DFT results

Crystal  Space group  System  Method  Theoretical smallest direct gap [eV]
orthorhombic ZnMg2O3(0 1 0) slab  Cmmm, #65  12.7 Å film  r²SCAN  3.613
orthorhombic Al5P2AsSb2  Imm2, #44  -  r²SCAN  1.042
monoclinic K2SbBr5(0 0 1) slab  C2, #5  15.7 Å film  HSE  2.214
PbCd2STe2  P3m1  (11-20) surface, 4.7 Å film  HSE  2.881
Hg5S3Se2  C2  (100) surface, 4.7 Å film  HISS+SOC  3.331
trigonal ZnCdBa2O2S2(11-20) slab  P3m1, #156  8.2 Å film  r²SCAN  2.737
Mo2S3Te  Pmc21  -  HSE  1.709
InGaAl3P5  R3m  (11-20) surface, 5.9 Å film  HSE03  1.071